Computed values

Formula; Space group; Theory; Mass per unit volume [g/cm³]; Energy relative to competing phases [meV atom⁻¹]; Energy of cohesion [eV/atom]; Density of states at the Fermi level [per eV per atom]
AgNbO4; P21/c; r²SCAN; 6.25; 136; 5.06; 0.10